Computed values

gaseous ScH⁻, doublet, anion of: scandium monohydride | ωB97X-D3(BJ) | Hirshfeld charge on Sc: -0.68 e | Hirshfeld charge on H: -0.32 e | Hirshfeld spin population ρ$_{spin}$(Sc): 1.00 | Hirshfeld spin population ρ$_{spin}$(H): 0.00
Ru_1 on Co(0001), unreacted with the surface | RPBE (remark: the same calculation in r2SCAN+rVV10 missed its lab check) | E$_{b}$ = E$_{slab}$ + E$_{atom}$ − E$_{slab}$+atom: 4.18 eV
cyclo[CCH$_{2}$CH$_{2}$CHCHCH$_{2}$CH$_{2}$CH]_ad + O_ad → cyclo[CCH$_{2}$CH$_{2}$CHCCH$_{2}$CH$_{2}$CH]_ad + OH_ad on the (111) surface of Ir | optB88-vdW//rev-vdW-DF2 (remark: not checked against measurements) | reaction energy for separately adsorbed reactants and products: -0.12 eV
clean TiN(100) surface, tricarbonyl(trimethylenemethane)ruthenium adsorbed on a full inhibitor layer of bis(dimethylamino)dimethylsilane (bound by SiMe2(NMe2)2 → SiC4H12N* + C2H6N*; 1.1 per nm²), less one molecule per cell,, at a gas pressure of 10 Pa, in a 1.78 nm² simulation cell | transition-state theory on rev-vdW-DF2//r2SCAN+rVV10 (remark: not checked against measurements; its electronic state is in doubt; the adsorbed precursor has a lower state, perhaps behind a barrier; with estimated vibrations) | log10 of the fractional coverage of physisorbed or chemisorbed intact molecules in equilibrium with the gas at 250 °C, not counting reactions: -8.6
(110) face of bare molybdenum, ordered monolayer of the thiol C11H24OS (R-SH → RS* + ½ H2, R = 11-hydroxyundecyl) | optB88-vdW on rev-vdW-DF2 geometries (remark: this kind of calculation missed its lab check) | molecular areal density of lowest energy per molecule (candidates 3.58, 4.09 and 4.77): 3.58 molecules/nm²
gas-phase dissociation Hf(OMe)2 → Hf(OMe) + OCH3 | PBE0-D3(BJ)//ωB97X-D3(BJ) (remark: not checked against measurements) | bond dissociation energy at 0 K: 4.96 eV
Al$_{5}$W [P6$_{3}$22], random substitution of aluminum by tungsten, Al-site fraction 8%, overall site fraction 6.2/100 | GGA-PBEsol | shortest W–W distance: 2.58 angstrom | minimum W–Al nearest-neighbor distance: 2.62 angstrom | shortest Al–Al distance: 2.63 angstrom
P substituting for Sc at the coincidence interface of Al3Sc(111) with two sheets of graphene, substituting on the most compressed Sc site, one solute atom per 0.87 nm², matched at 3:16 surface cells, rotated by 30°, graphene strained by 1.8% and 1.8% | r2SCAN+rVV10 (remark: not checked against measurements; an idealized interface, with no sites tried inside the graphene; the solute relaxes over 1 Å off that site) | segregation energy from substitutional solution in the Al$_{3}$Sc bulk (negative when the solute is bound): -0.64 eV
otherwise H-covered 4H-SiC(0001), reaction BH2* → BH* + H* (decomposition of an adsorbed fragment; the group's H moves to a surface Si atom that is two bonds from its site) at two neighbouring top atoms (Si-BH2 and bare Si), 0.98 nm² supercell | transition-state theory on ωB97M-V//r2SCAN+rVV10 with a CCSD(T) cluster correction (remark: r2SCAN+rVV10 missed its lab check on barriers) | base-10 logarithm of the barrier-crossing rate constant in s⁻¹ at 1100 °C: 10.0 | base-10 logarithm of the barrier-crossing rate constant in s⁻¹ at 1350 °C: 10.4 | base-10 logarithm of the barrier-crossing rate constant in s⁻¹ at 1600 °C: 10.7
silicon (100) surface, 2×1 dimer reconstruction, with one chlorine atom on each dimer atom, reaction Cl* + SiMe3(NMe2) → NMe2* + SiMe3Cl (SiMe3(NMe2) = (dimethylamino)trimethylsilane), surface cell area 1.18 nm² | HSE06-D3(BJ)//r2SCAN+rVV10 (remark: not checked against measurements) | energy change of reaction from isolated reactants to adsorbed products: -0.60 eV | energy of the separated products relative to the separated reactants: -0.28 eV | desorption energy E$_{des}$ of the gas-phase product: 0.32 eV
wurtzite ZnO with Mg on 50% of the cation sites, (0001) film at -2% biaxial strain, one quasi-random Zn24Mg24O48 cell, single domain | DFT-LDA (remark: not checked against measurements) | C11: 218 GPa | C12: 132 GPa | C13: 115 GPa | C33: 237 GPa | C44: 38 GPa
aqueous cleavage of the Sn-O bond of Sn(OH)3-OGa(OH)2(H2O) (a cluster model of an oxide of In, Ga, Zn or Sn, such as IGZO or ITO) by HF2⁻, pathway other than the lowest located, new ligand first coordinates at the metal center, 3 additional waters treated explicitly, 1 molar etchant | ωB97M-V/SMD//B3LYP-D4 (remark: this method missed its lab check; the metal has fewer neighbors than in many solids, so may react far more easily than its film; the metal may hold too few waters; ωB97M-V's barriers on metals are below measured ones; forms with a further bridge, which can be much lower, were left out) | ΔG‡ at 25 °C (maximum rise in G from the reactants or any prior minimum): 55.4 kJ/mol
dehydrated a-SiO$_{2}$ (strained, exposed Si sites, 1.4 free OH nm⁻²), C atom (in CF2; bonded to 2 F, and to O and Si of the surface) of reacted CF2 (inserted into a surface Si-O bond), coverage = 0.69/nm2 | r2SCAN ΔSCF on r2SCAN+rVV10 geometries (remark: its lab check passed, but had no case like this; one small patch, and a learned potential made the glass; the surface is metastable, as it has a lower form; other products may be lower) | BE(C 1s) relative to E$_{vac}$ of the surface prior to adsorption (single-line experimental calibration): 296.48 eV
Ta [Im$\bar{3}$m], [1$\bar{1}$1]-oriented step edge on the (110) face, vicinal model: unreconstructed (4 3 $\bar{1}$), single-height steps, terrace width = 9.4 Å | r2SCAN+rVV10 on rescaled PBEsol geometries (remark: this method missed its lab check; run without spin, though a magnetic state lies lower) | formation energy per step-edge period: 551 meV | step energy per unit length: 192.6 meV/Å
layered hexagonal phase of GaN with a scandium cation fraction of 33.3%, constrained to stay flat, epitaxial constraint: wurtzite-phase (0001), biaxial strain 0%, single quasirandom configuration, Ga$_{32}$Sc$_{16}$N$_{48}$ | GGA-PBEsol (remark: the same calculation in HSE06 missed its lab check) | calculated energy band gap (counting any defect levels): 2.0 eV
V_O defect in amorphous In-Ga-Zn oxide, In/Ga/Zn = 4/2/3, mean value over samples | HSE06 (relaxed in HSE06) + transition-state theory with r2SCAN prefactors (remark: a learned potential made the glass; not checked against measurements) | common logarithm of the defect's diffusion coefficient in cm² s⁻¹, charge state +2, 100 °C: -19.9 | common logarithm of the defect's diffusion coefficient in cm² s⁻¹, charge state +2, 200 °C: -15.8 | common logarithm of the defect's diffusion coefficient in cm² s⁻¹, charge state +2, 300 °C: -13.2 | common logarithm of the defect's diffusion coefficient in cm² s⁻¹, charge state +2, 400 °C: -11.4